| compound | symmetry | case | functional | remark | result | expt. |
|---|---|---|---|---|---|---|
| tetragonal Co1 Si1 Ta4 | I422 | - | r²SCAN | - | lowest ω_opt(Γ) (< 0 if imaginary) 92.19 cm⁻¹ | - |
| rhombohedral S3 Y2 | R3̄ | in the Sc₂S₃ lattice | GGA-PBEsol | - | lowest ω_opt(Γ) (< 0 if imaginary) 69.70 cm⁻¹; ⟨ε∞⟩ 7.556; directionally averaged long-wavelength refractive index 2.749; refractive index difference ne − no -0.119 | unstrained S3 Y2 (P21/m): refractive index 2.61 (at 589 nm) |
| monoclinic Br2 I3 In1 K4 | C2/m | +2% [010] uniaxial strain | HSE | - | computed minimum direct energy gap 3.435 eV | - |
| RbGaCl3 | C2/m | - | r²SCAN | - | formation energy per atom -1.73 eV/atom | - |
| hexagonal Ca1 Cs1 F6 Sc1 | P6̄ | - | HSE | - | formation energy per atom -3.70 eV/atom | - |
| monoclinic Ca1 Cl2 N2 | C2/m | - | vdW-DF3-opt2 | without LO-TO splitting | ω_max(Γ) 2358 cm⁻¹ | - |
| orthorhombic Cd4 Hg1 Se4 Te1 | Imm2 | - | r²SCAN | - | electron effective mass 0.06 m_0 | - |
| trigonal Co2 Sb2 Ta1 | P3̄m1 | - | PET-OMat-S (machine-learned potential) | - | formation energy per atom -0.10 eV/atom | - |